DFT results

With r2SCAN+U, we obtain for NaCo2O4 (I41/amd) a maximum on-site magnetic moment of 1.06 Bohr magnetons, a saturation magnetisation μ_0M_s of 0.00 T and a FM stabilisation energy against the most favourable competing order of -2 meV per magnetic atom. Experimentally, Na0.5CoO2 (alloy, Pmmn) has an ordered moment of 0.34 μB (for Co, Co1 site (larger moment), low temperature, neutron diffraction).
Calculations on Mn3PdF8 (#148) with HSE06 yield a volume of 12.2 Å³ per atom.
With r2SCAN, we obtain for Ti2MoN4 (#65) a density of 5.56 g cm⁻³, a cohesive energy of the solid of 6.02 eV/atom and a density of states at the Fermi level of 0.38 per eV per atom.
Calculations on Sr2YMn2FeO9 (#165) with HSE06 yield a calculated band gap E_g of 3.04 eV.
With r2SCAN, we obtain for AlReO4 (#109) a bulk modulus B_0 of 253 GPa.
Calculations on Al2SeF4 (#38) with r2SCAN+rVV10 yield a formation energy from the elements of -3.17 eV/atom.
Calculations on Si3As2Se3 (#13) with r2SCAN+rVV10 yield a calculated band gap E_g of 1.09 eV.
Calculations on the (101) surface of Li2TaO3(OH) (I-4) with r2SCAN yield a surface energy per unit area of 0.54 J m-2.
With r2SCAN+rVV10, we obtain for Sn3S4 (#12) a shear modulus of 21 GPa and an elastic modulus (E) of 54 GPa.
With r2SCAN, we obtain for V2Fe3RuBeSi (#25) a formation energy from the elements of -0.32 eV/atom.
Calculations on a (210)-oriented Mo3Mn surface (#123) with r2SCAN yield a surface energy per unit area of 2.92 J m-2.
With PBEsol+DMFT at 600 K with a fixed double counting, paramagnetic, we obtain for SrPd2Bi (#59) a DMFT spectral gap in the paramagnetic state of 0.0 eV, a DFT+DMFT mass enhancement factor of 1.01, an electronic specific heat coefficient γ per formula unit from dynamical mean-field theory of 4.7 mJ/(mol K²), a largest instantaneous local magnetic moment along one axis from DMFT of 0.52 Bohr magnetons and a maximum single-axis long-lived local moment of the paramagnetic phase from DMFT of 0.01 Bohr magnetons.
Calculations on Heusler Rh2MnGe (#225) with r2SCAN+rVV10 yield a volume of 13.6 Å³ per atom.
With r2SCAN+U, we obtain for Li2Cr2B4O9(OH)3 (#1) (remark: the magnetic order is undecided) a total magnetic moment per atom of 0.22 Bohr magnetons per atom.
With r2SCAN, we obtain for SrY2Se4 (#12) a volume of 30.8 Å³ per atom.
With r2SCAN, we obtain for Ti3Mo18Re6Se32 (#1) a formation energy from the elements of -0.65 eV/atom.